Calculated properties

| Compound | Case | Method | Remark | Segregation energy from interstitial solution in bulk iridium to the energetically most favourable site (negative if bound) [eV] |
|---|---|---|---|---|
| interfacial B in the Ir(111)/N-TiN(111) coincidence interface (N-terminated TiN) | one solute atom per 1.02 nm², matched at 16:13 surface cells, rotated by 13.9°, TiN strained by 0.8% and 0.8% | RPBE | not checked against measurements; an idealized interface, with no sites tried inside the TiN | -1.47 |
| N at the Σ9 symmetric tilt grain boundary with [1-10] tilt axis and (221) habit plane in fcc Ir | one solute atom per 0.89 nm² | RPBE | the same calculation in r2SCAN missed its lab check | -1.08 |